First-principles data

Q: What does MACE-MPA-0 (machine-learned potential) give for GaIrLaSi (Cmcm)?
A: The lowest optical phonon frequency at Γ (imaginary shown as negative) is 49.18 1/cm.

Q: What does MEAM (force field) give for TiNi3 (I4/mmm)?
A: The lowest optical phonon frequency at Γ (imaginary shown as negative) is 146.3 1/cm.